Relaxed structures from a DFT study of these cases:
- a 2-atom Sn cluster on Si(100)-(2×1), with one H on each dimer atom
- a single Sn adatom on Si(100)-(2×1), with one H on each dimer atom
- a 3-atom Sn cluster on Si(100)-(2×1), with one H on each dimer atom
- a 4-atom Sn cluster on Si(100)-(2×1), with one H on each dimer atom
- a 5-atom Sn cluster on Si(100)-(2×1), with one H on each dimer atom
- a 6-atom Sn cluster on Si(100)-(2×1), with one H on each dimer atom

They can include metastable forms and reference structures, such as a clean host or a free molecule. Learned potentials proposed many of the starting structures, and made any amorphous part.

A slab (H24Si56Sn6), relaxed in rev-vdW-DF2 with the first 32 atoms held:
86
Lattice="10.8715 0 0 0 10.8715 0 0 0 28.8" pbc="T T F"
H 0.804 0.807 2.006
H 6.238 0.805 2
H 1.911 1.913 2.006
H 7.349 1.916 2
H 3.522 3.525 2.006
H 8.956 3.523 2
H 4.629 4.631 2.006
H 10.066 4.633 2
H 0.802 6.241 2
H 6.24 6.243 2.006
H 7.347 7.349 2.006
H 1.913 7.351 2
H 3.52 8.959 2
H 8.958 8.961 2.006
H 4.631 10.069 2
H 10.064 10.067 2.006
Si -0.001 0.001 2.928
Si 5.434 0.001 2.928
Si 2.716 2.719 2.928
Si 8.152 2.719 2.928
Si -0.001 5.437 2.928
Si 5.434 5.437 2.928
Si 2.716 8.155 2.928
Si 8.152 8.155 2.928
Si 4.076 1.36 4.287
Si 9.511 1.36 4.287
Si 1.358 4.078 4.287
Si 6.793 4.078 4.287
Si 4.076 6.796 4.287
Si 9.511 6.796 4.287
Si 1.358 9.514 4.287
Si 6.793 9.514 4.287
Si 8.127 0.022 5.654
Si 5.456 2.694 5.654
Si 10.849 2.74 5.653
Si 8.174 5.416 5.653
Si 2.696 5.458 5.653
Si 0.019 8.134 5.653
Si 5.413 8.18 5.654
Si 2.742 10.852 5.654
Si 1.363 1.362 6.939
Si 4.073 4.072 6.939
Si 6.796 6.801 6.939
Si 9.506 9.511 6.939
Si 6.785 1.351 7.103
Si 9.508 4.075 7.096
Si 1.36 6.799 7.096
Si 4.084 9.522 7.103
Si 10.87 0.001 8.253
Si 2.723 2.712 8.276
Si 5.434 5.437 8.253
Si 8.146 8.161 8.276
Si 5.434 0.001 8.536
Si 8.145 2.711 8.499
Si 10.87 5.437 8.496
Si 2.724 8.162 8.498
Si 9.582 1.284 9.747
Si 6.717 4.148 9.748
Si 4.151 6.725 9.748
Si 1.287 9.589 9.747
Si 4.002 1.434 9.802
Si 1.426 4.01 9.753
Si 9.443 6.864 9.753
Si 6.867 9.44 9.802
Si 2.174 0.52 10.987
Si 0.479 2.233 10.98
Si 4.916 3.262 10.987
Si 3.203 4.957 10.98
Si 7.666 5.917 10.98
Si 5.953 7.612 10.987
Si 10.39 8.641 10.98
Si 8.695 10.354 10.987
H 2.497 0.132 12.405
H 0.092 2.609 12.385
H 5.303 2.938 12.405
H 2.826 5.343 12.385
H 8.042 5.531 12.385
H 5.565 7.936 12.405
H 10.776 8.264 12.385
H 8.371 10.741 12.405
Sn 5.431 0.005 12.964
Sn 6.652 1.19 15.305
Sn 4.238 9.653 15.3
Sn 3.765 1.669 15.493
Sn 7.118 9.18 15.496
Sn 5.429 10.87 17.7
